Computed values

MoPt4 in I4/m, No. 87, (001) in-plane biaxial strain of -1% / SCAN / density of states within about 0.2 eV of the Fermi level: 0.922 states/eV per atom